DFT results

orthorhombic ClGeH₃(112) surface [Cmc2₁]
functional: r2SCAN+rVV10
surface energy σ: 0.20 J/m^2

β-NaFeO2-type MgN₂Sn(120) surface
functional: r²SCAN
surface energy σ: 1.75 J/m^2

trigonal PbS₂(112̄1) surface [P3̄m1]
functional: r2SCAN+rVV10
surface energy σ: 0.31 J/m^2

orthorhombic BaP₃Pd₅(131) surface [Cmcm]
functional: r²SCAN
surface energy σ: 0.95 J/m^2